Simulation summary

According to PBEsol+DMFT, CoNi5 [P-62m] (-2% biaxial strain in the (0001) plane) has a largest lasting moment of a d shell in the paramagnet of 1.207 μB, a largest instantaneous moment of a d shell of 1.726 μB and a mass enhancement of the quasiparticles of 2.374.
According to PBEsol+DMFT, Fe₈GaC₄ [I4/m, no. 87] (at the lattice parameters of Fe₈GaN₄) has a largest lasting moment of a d shell in the paramagnet of 0.899 μB, a largest instantaneous moment of a d shell of 1.933 μB and a mass enhancement of the quasiparticles of 2.068.
At the PBEsol+DMFT level, VCrB₄ [Pmma, no. 51] (at the lattice parameters of VWB₄) shows a largest lasting moment of a d shell in the paramagnet of 1.355 μB, a largest instantaneous moment of a d shell of 2.295 μB and a mass enhancement of the quasiparticles of 2.869.
At the PBEsol+DMFT level, CrSCl [P3m1, no. 156] (at a pressure of 6 GPa) shows a largest lasting moment of a d shell in the paramagnet of 3.059 μB and a largest instantaneous moment of a d shell of 3.276 μB.
At the PBEsol+DMFT level, rhombohedral MoS₂ shows a largest lasting moment of a d shell in the paramagnet of 0.000 μB and a largest instantaneous moment of a d shell of 1.719 μB.
At the PBEsol+DMFT level, CuMnO₂ [P1̄, no. 2] (+1% uniaxial strain parallel to [100]) shows a largest lasting moment of a d shell in the paramagnet of 3.917 μB and a largest instantaneous moment of a d shell of 3.991 μB.
At the PBEsol+DMFT level, Hf₂VIn [P4/mmm, no. 123] shows a largest lasting moment of a d shell in the paramagnet of 0.906 μB, a largest instantaneous moment of a d shell of 2.022 μB and a mass enhancement of the quasiparticles of 1.599.
At the PBEsol+DMFT level, Ta₅Mn₄Co [P4/mmm, no. 123] shows a largest lasting moment of a d shell in the paramagnet of 0.841 μB, a largest instantaneous moment of a d shell of 1.752 μB and a mass enhancement of the quasiparticles of 1.889.
According to PBEsol+DMFT, FePt₆Ni [P4/mmm, no. 123] (-2% equibiaxial strain in (001)) has a largest lasting moment of a d shell in the paramagnet of 2.878 μB and a largest instantaneous moment of a d shell of 3.038 μB.
At the PBEsol+DMFT level, Co₈Ge [I4/mmm, no. 139] shows a largest lasting moment of a d shell in the paramagnet of 0.754 μB, a largest instantaneous moment of a d shell of 1.594 μB and a mass enhancement of the quasiparticles of 2.227.
According to PBEsol+DMFT, RbCoO₆Br [P312, no. 149] has a largest lasting moment of a d shell in the paramagnet of 0.936 μB and a largest instantaneous moment of a d shell of 1.541 μB.
According to PBEsol+DMFT, Cu₄Ni₂SiGeO₁₀ [Cm, no. 8] (+0.75% uniaxial strain parallel to [001]) has a largest lasting moment of a d shell in the paramagnet of 1.886 μB and a largest instantaneous moment of a d shell of 1.916 μB.
According to PBEsol+DMFT, FeSnAl [I4mm, no. 107] has a largest lasting moment of a d shell in the paramagnet of 0.869 μB, a largest instantaneous moment of a d shell of 1.831 μB and a mass enhancement of the quasiparticles of 2.827.
According to PBEsol+DMFT, Mn₂AlGaN [P4/mmm, no. 123] has a largest lasting moment of a d shell in the paramagnet of 2.256 μB and a largest instantaneous moment of a d shell of 2.797 μB.
According to PBEsol+DMFT, FeCuGa₂ [P4/mmm, no. 123] (+2.4% uniaxial strain parallel to [001]) has a largest lasting moment of a d shell in the paramagnet of 1.130 μB, a largest instantaneous moment of a d shell of 1.946 μB and a mass enhancement of the quasiparticles of 2.924.
According to PBEsol+DMFT, Mn3AuN [P-4m2] has a largest lasting moment of a d shell in the paramagnet of 3.172 μB and a largest instantaneous moment of a d shell of 3.420 μB.
According to PBEsol+DMFT, Mn₅B₂ [C2/c, no. 15] (uniaxial ε_[010] = +3%, ε⊥ = 0) has a largest lasting moment of a d shell in the paramagnet of 0.998 μB, a largest instantaneous moment of a d shell of 2.237 μB and a mass enhancement of the quasiparticles of 1.955.
According to PBEsol+DMFT, Fe₃Ni [Cmmm, no. 65] has a largest lasting moment of a d shell in the paramagnet of 1.887 μB and a largest instantaneous moment of a d shell of 2.392 μB.
According to PBEsol+DMFT, Ni2Se3 [R-3m] (on the lattice of Pd2Se3) has a largest lasting moment of a d shell in the paramagnet of 0.107 μB, a largest instantaneous moment of a d shell of 1.092 μB and a mass enhancement of the quasiparticles of 1.247.
According to PBEsol+DMFT, CoSb2O6 [P-31m] has a largest lasting moment of a d shell in the paramagnet of 2.879 μB and a largest instantaneous moment of a d shell of 2.904 μB.
According to PBEsol+DMFT, CuVO3 [Im-3] (-0.8% biaxial strain in the (111) plane) has a largest lasting moment of a d shell in the paramagnet of 0.634 μB, a largest instantaneous moment of a d shell of 1.536 μB and a mass enhancement of the quasiparticles of 3.141.
According to PBEsol+DMFT, NiGaSe2 [P-4m2] (at 3 GPa) has a largest lasting moment of a d shell in the paramagnet of 0.872 μB and a largest instantaneous moment of a d shell of 1.033 μB.
At the PBEsol+DMFT level, RhSn₂ [Cmce, no. 64] (-2% uniaxial strain parallel to [100]) shows a largest lasting moment of a d shell in the paramagnet of 0.000 μB, a largest instantaneous moment of a d shell of 1.129 μB and a mass enhancement of the quasiparticles of 1.050.
At the PBEsol+DMFT level, Zr₃CrAl₂C₂ [P3m1, no. 156] shows a largest lasting moment of a d shell in the paramagnet of 0.715 μB, a largest instantaneous moment of a d shell of 2.116 μB and a mass enhancement of the quasiparticles of 1.382.